| compound | symmetry | case | theory | average volume per atom [Å^3/atom] |
|---|---|---|---|---|
| IrPdGe | P6_3/mmc | at 4 gigapascals | DFT (PBEsol) | 14.1 |